compound; case; theory; remark; result
3L-WS2 with AbA/CaC/AbA stacking order; anion positions in capital letters, lowest atomic plane first; r2SCAN+rVV10; not checked against measurements; "mean electrostatic potential at layer 2's atoms minus layer 1's (from the bottom) 60.1 mV; electron transfer upward from layer 1 to layer 2 -1.73 ×10¹² cm⁻²; mean electrostatic potential at layer 3's atoms minus layer 2's (from the bottom) -60.1 mV; electron transfer upward from layer 2 to layer 3 1.73 ×10¹² cm⁻²"
5-layer stack of MoS2 in AbA BcB CbC BcB AbA stacking; anion positions in capital letters, lowest atomic plane first; rev-vdW-DF2; not checked against measurements; "mean electrostatic potential at layer 2's atoms minus layer 1's (from the bottom) -53.1 mV; mean electrostatic potential at layer 3's atoms minus layer 2's (from the bottom) -1.5 mV; mean electrostatic potential at layer 4's atoms minus layer 3's (from the bottom) 1.5 mV; mean electrostatic potential at layer 5's atoms minus layer 4's (from the bottom) 53.1 mV"
4-layer stack of BN in Ab Ca Bc Cb stacking; anion positions in capital letters, lowest atomic plane first; HSE06 on r2SCAN+rVV10 geometries; not checked against measurements; "mean electrostatic potential at layer 2's atoms minus layer 1's (from the bottom) -90.4 mV; mean electrostatic potential at layer 3's atoms minus layer 2's (from the bottom) -114.7 mV; mean electrostatic potential at layer 4's atoms minus layer 3's (from the bottom) -23.4 mV"
a 5-layer stack of H-MoTe2 in AbA BcB AbA BcB AbA stacking; sites lettered from the bottom, anions in capitals; HSE06 on r2SCAN+rVV10 geometries; not checked against measurements; "mean electrostatic potential at layer 2's atoms minus layer 1's (from the bottom) -41.0 mV; mean electrostatic potential at layer 3's atoms minus layer 2's (from the bottom) 48.9 mV; mean electrostatic potential at layer 4's atoms minus layer 3's (from the bottom) -48.9 mV; mean electrostatic potential at layer 5's atoms minus layer 4's (from the bottom) 41.0 mV"
AbA-BcB-CbC-AcA-stacked 4-layer WSe2; anion positions in capital letters, lowest atomic plane first; DFT-LDA; not checked against measurements; "mean electrostatic potential at layer 2's atoms minus layer 1's (from the bottom) -50.5 mV; mean electrostatic potential at layer 3's atoms minus layer 2's (from the bottom) 0.0 mV; mean electrostatic potential at layer 4's atoms minus layer 3's (from the bottom) 50.5 mV"
3-layer stack of InSe in AbbA BccB AbbA stacking; anion positions in capital letters, lowest atomic plane first; HSE06 on r2SCAN+rVV10 geometries; not checked against measurements; "mean electrostatic potential at layer 2's atoms minus layer 1's (from the bottom) 12.3 mV; mean electrostatic potential at layer 3's atoms minus layer 2's (from the bottom) -12.3 mV"
a 4-layer stack of MoSe2 in AbA BcB CaC AbA stacking; sites lettered from the bottom, anions in capitals; DFT-LDA; not checked against measurements; "mean electrostatic potential at layer 2's atoms minus layer 1's (from the bottom) -53.6 mV; mean electrostatic potential at layer 3's atoms minus layer 2's (from the bottom) -69.1 mV; mean electrostatic potential at layer 4's atoms minus layer 3's (from the bottom) -81.3 mV"